First-principles data

compound, space group, case, functional, remark, result
V2Ga, -, "thin film exposing the (110) face, about 11 Å thick, with germanium in place of the outermost gallium", r2SCAN, -, net spin moment 0.40 Bohr magnetons per atom
SrZrPd2, "P4/mmm, tetragonal", "neutral zirconium vacancy (V_{Zr}), 32 atoms per supercell", HSE06, -, density of electronic states g(E) within roughly 0.4 eV on either side of the Fermi level 0.503 states/eV per atom
Fe3CoNi8, "Cmmm, orthorhombic", -, HSE06, -, density of electronic states g(E) within roughly 0.4 eV on either side of the Fermi level 0.184 states/eV per atom; spin polarisation in the vicinity of the Fermi level 12.96 %; maximum local spin moment 3.435 Bohr magnetons
La5P4Sb, "C2/m, monoclinic", "(100) surface, 12.4 Å thick layer", r2SCAN, -, γ_surf 1.42 J/m2
Au3Ag7Zn, P3, "neutral Zn-on-Ag antisite (next to 9 Ag and 3 Au), 33-atom cell, from the pure elements", PBEsol, -, energy of formation -0.30 eV
Hf4CuS8, "I-4m2, tetragonal", "neutral hafnium vacancy (V_{Hf}), 26-atom host supercell, chemical potentials taken from the elemental phases", r2SCAN, -, energy of formation 6.28 eV
Cr2Rh, "Fd-3m, cubic", "cobalt replacing rhodium (Co_{Rh}), 1 out of 8", HSE06, "doubtful: the cells may differ in a second way, such as a distortion that only some of them made, so their differences needn't come from the stated change", density of electronic states g(E) within roughly 0.4 eV on either side of the Fermi level 0.397 states/eV per atom
La8Ge5Bi, "I-4, tetragonal", "tin replacing germanium (Sn_{Ge}) (site 1 of 2), 1 out of 10", r2SCAN, -, density of electronic states g(E) within roughly 0.4 eV on either side of the Fermi level 0.609 states/eV per atom
Au3Ag, P63/mmc, "neutral Au vacancy, 24-atom cell", LDA, -, density of electronic states g(E) within roughly 0.4 eV on either side of the Fermi level 0.256 states/eV per atom
Pd9In2Sb, "P4/mmm, tetragonal", "neutral palladium vacancy (V_{Pd}) (site 4 of 4), 24 atoms per supercell", r2SCAN, -, density of electronic states g(E) within roughly 0.4 eV on either side of the Fermi level 0.517 states/eV per atom
HfZr3N2, Amm2, "(010) surface, 3.8 Å film", r2SCAN, -, density of electronic states g(E) within roughly 0.2 eV on either side of the Fermi level 0.825 states/eV per atom
VCr2Mn, "I4/mmm, tetragonal", "(100) surface, 10.0 Å thick layer", r2SCAN-L, -, density of electronic states g(E) within roughly 0.2 eV on either side of the Fermi level 0.912 states/eV per atom
CaHgO2, "R-3m, rhombohedral", "(11-20) surface, 3.6 Å thick layer", r2SCAN+SOC, -, calculated lowest direct band-gap energy E_dir 3.519 eV
Sc5As4Se, "I4/m, tetragonal", "(110) surface, 12.1 Å thick layer", r2SCAN, -, γ_surf 1.21 J/m2
Ta4AlC3 MAX phase, -, "phosphorus replacing carbon (P_{C}) (site 2 of 2), doped with 16.7% phosphorus", LDA, -, density of electronic states g(E) within roughly 0.4 eV on either side of the Fermi level 0.334 states/eV per atom
Ba3ZnN2O, "P4/mmm, tetragonal", "(110) surface, 14.4 Å thick layer", WC, -, CBM depth below vacuum 2.07 eV
NaLi2CrO4, I-42m, "Ca substituting for Na, 1 in 4", r2SCAN+rVV10, -, total spin magnetic moment of the cell 5 Bohr magnetons; maximum local spin moment 1.190 Bohr magnetons
antifluorite dimagnesium germanide, -, "gold replacing magnesium (Au_{Mg}), 1 out of 16", PBEsol, "doubtful: the moment doesn't fit the electron count, so bands are partly filled on this k-mesh", total spin magnetic moment of the cell 0.757 Bohr magnetons; maximum local spin moment 0.062 Bohr magnetons
SnGe2SSe2, "P3m1, trigonal", "gallium replacing tin (Ga_{Sn}) (next to 3 S and 3 Se), doped with 16.7% gallium", r2SCAN, -, calculated maximum gap around the Fermi energy 0.247 eV; calculated electronic gap between occupied and empty levels 0.000 eV
Bi2Pd, Fm-3m, "(110) surface, 11.9 Å film", LDA, doubtful: it includes the strain energy of another functional's geometry, γ_surf 0.77 J/m2
tau-MnAl, P4/mmm, "Sb substituting for Mn, 1 in 16", r2SCAN+rVV10, -, density of electronic states g(E) within roughly 0.4 eV on either side of the Fermi level 0.510 states/eV per atom; spin polarisation in the vicinity of the Fermi level -29.81 %; total spin magnetic moment of the cell 41.06 Bohr magnetons; maximum local spin moment 3.189 Bohr magnetons
AlOCl (aluminum chloride oxide), -, "neutral chlorine vacancy (V_{Cl}) in a sheet, 24 atoms per supercell", HSE06, -, calculated electronic gap between occupied and empty levels 2.285 eV; total spin magnetic moment of the cell 1 Bohr magnetons; maximum local spin moment 0.138 Bohr magnetons
MgCd2Se3, "P-3m1, trigonal", "(10-10) surface, 13.7 Å thick layer", TASK, -, CBM depth below vacuum 4.54 eV
SrMgSn, "Pnma, orthorhombic", "(010) surface, 7.3 Å thick layer", HSE06, doubtful: it includes the strain energy of another functional's geometry, γ_surf 0.82 J/m2